DFT results

DFT (r2SCAN) predicts that an added B atom (bonded to 2 Al at 2.12 Å, 3 Ti at 2.23 to 2.41 Å and 1 Hf at 2.58 Å; 0.6 Å outside the electrode's outer plane) at interstitial B (0.6 Å outside the electrode's outer plane) in a stack of Ti3AlC(001)/m-HfO2(001)/Ti3AlC(001) stack (remark: one small model of the interface; the stack's own moments are left out) has a net atomic charge of B from Bader analysis of the ground state of -2.64 e.
DFT (r2SCAN) gives the beryllium-boron pair (Be_{Si}–B_{Si}) in 4H-SiC (4H polytype, charge -1, on the Si site with 4 C at 1.89 to 1.90 Å, atom: B with 4 C at 1.61 to 1.96 Å, part of the defect) a ground-state q_Bader(B) of 1.70 e.
DFT (r2SCAN) predicts that boron interstitial migration in NbC (Fm-3m, #225) (rate-limiting transition state for 3D diffusion, B adjacent to 2 C) has a Bader charge on B of 1.17 e and a V_Bader(B) of 3.7 Å³.